DFT results

monoclinic Pd4CuSb (space group C2/m, No. 12) / r2SCAN meta-GGA / interband ε2 (3 eV): 9.6 / interband ε2 (5 eV): 5.8
orthorhombic MgPt5 (space group Cmmm, No. 65) / r2SCAN meta-GGA / interband ε2 (0.5 eV): 124 / interband ε2 (0.75 eV): 83 / interband ε2 (1 eV): 62 / interband ε2 (1.25 eV): 48 / interband ε2 (1.5 eV): 41 / interband ε2 (2 eV): 28
monoclinic Na3Tl2TaSe6 (space group C2/m, No. 12) / r²SCAN+rVV10 / interband ε2 (0.5 eV): 66 / interband ε2 (0.75 eV): 14 / interband ε2 (1 eV): 4.9 / interband ε2 (1.25 eV): 4.6 / interband ε2 (1.5 eV): 5.8 / interband ε2 (2 eV): 4.0
monoclinic Mg2Zn2Ga3 (space group C2/m, No. 12) / r2SCAN meta-GGA / interband ε2 (3 eV): 10 / interband ε2 (5 eV): 2.1
tetragonal La2MgCu3Ge4 (space group P-4m2, No. 115) / r2SCAN meta-GGA / interband ε2 (0.5 eV): 84 / interband ε2 (0.75 eV): 36 / interband ε2 (1 eV): 16 / interband ε2 (1.25 eV): 14 / interband ε2 (1.5 eV): 18 / interband ε2 (2 eV): 19
tetragonal CaCu2Zn2 (space group I4/mmm, No. 139) / r2SCAN meta-GGA / interband ε2 (0.5 eV): 132 / interband ε2 (0.75 eV): 43 / interband ε2 (1 eV): 26 / interband ε2 (1.25 eV): 19 / interband ε2 (1.5 eV): 17 / interband ε2 (2 eV): 7.7
orthorhombic Ca6Tl5Sn (space group Cmmm, No. 65) / r2SCAN meta-GGA / interband ε2 (3 eV): 7.6 / interband ε2 (5 eV): 5.6
Ni2PdAl2 (space group P4/mbm) / r2SCAN meta-GGA / interband ε2 (3 eV): 11 / interband ε2 (5 eV): 8.7